Calculated properties

* CsMgAgS2 (Cmme, orthorhombic), neutral Mg on the Ag site (MgAg), 30-atom cell, μi = μi(pure element): DFT (PBEsol) E_form 0.36 eV
* Cs2Sn2O3 (R-3m, rhombohedral), neutral missing Cs atom (VCs) (site 1 of 2), 28-atom cell, μi = μi(pure element): rVV10 (remark: doubtful: it includes the strain energy of another functional's geometry) E_form 3.08 eV
* La2Rh3AuGa4 (P-4m2, tetragonal), neutral missing Ga atom (VGa) (site 1 of 3), 30-atom cell, μi = μi(pure element): r2SCAN meta-GGA E_form 1.57 eV
* Rb2AgCrCl6 (Fm-3m, cubic), neutral missing Ag atom (VAg), 40-atom cell, μi = μi(pure element): PET-OMat-S (machine-learned potential) E_form 0.34 eV
* Si4Sn3Ge (P-43m, cubic), neutral Si on the Ge site (SiGe), 32-atom cell, μi = μi(pure element): PET-OMat-S (machine-learned potential) E_form 0.06 eV
* stannite-type MgCu2SnSe4, neutral Mg on the Cu site (MgCu), 32-atom cell, μi = μi(pure element): DFT (PBEsol) E_form -1.22 eV
* Zn6S3Se2Te (P3m1), neutral S vacancy (site 3 of 3), 36-atom cell, from the pure elements: HSE06 hybrid DFT (remark: doubtful: it includes the strain energy of another functional's geometry) E_form 3.92 eV
* SrPd4Bi2 (I4/mcm), neutral Pd-on-Bi antisite, 28-atom cell, from the pure elements: r2SCAN meta-GGA (remark: doubtful) E_form 0.92 eV